DFT results

Task: estimate the r2SCAN result for a Zn atom (bonded to 3 O; to 4 O without the defect; 1.38 Å from the defect) at an O vacancy (charge 0; the missing O was bonded to 2 Ga and 1 Zn; nearest metals Zn at 1.4 Å, Ga at 1.6 Å, Ga at 2.6 Å, Ga at 3.2 Å and Zn at 3.5 Å) in amorphous InGaZnO4 (cooled at 3 K/ps) (remark: not checked against measurements; a learned potential made the glass; with the core hole its sign may differ).
Answer: initial-state Zn 1s binding-energy shift (relative to its element's mean in the defect-free film) 0.48 eV and initial-state Zn 1s binding-energy shift (relative to the same atom without the defect) 0.10 eV